Compound  Space group  Case  Method  Remark  Result
In3GaAs4  R3m  Fe substituting for Ga, 1 in 4  PET-OMat-S (machine-learned potential)  -  substitution energy 1.72 eV
Fe<sub>2</sub>CoPd(001) surface  No. 63  8.1 Å thick film  optB88-vdW  -  work function 4.64 eV
BiSbSeTe2  R3m  sheet, 3 layers  r2SCAN+D3(BJ)  -  calculated band gap 0.43 eV
ordered ZnSe<sub>0.5</sub>Te<sub>0.25</sub>S<sub>0.25</sub>(100) surface  No. 121  5.7 Å thick film  PET-OMAD-S (machine-learned potential)  -  surface energy 0.33 J/m²
Cr3NiSb4  P-3m1  (10-10) surface, 10.3 Å film  MACE-MPA-0 (machine-learned potential)  -  surface energy 0.82 J/m²
AlH3  R-3c  (11-20) surface, 4.5 Å film  r2SCAN+D3(BJ)  -  electron affinity 3.17 eV
ordered PbSnSe<sub>2.5</sub>S<sub>0.5</sub>  -  sheet  SCAN  doubtful: it includes the strain energy of another functional's geometry  energy of mixing from PbSnSe3 and PbSnS3 as such sheets 4.358 meV/atom
ordered Sn<sub>0.2</sub>Si<sub>0.8</sub>C  No. 119  neutral tin self-interstitial (Sn<sub>i</sub>), 50-site supercell, all Δμ = 0 relative to the elemental phases  DFT (PBE)  doubtful: it includes the strain energy of another functional's geometry  formation energy 11.76 eV